atomic Rh adsorbed on Rh(111) precovered with 7.9 CO per nm², 1.01 nm² cell
functional: rev-vdW-DF2
shortest bond between an Rh atom of the adsorbate and an Rh atom of the surface: 2.60 Å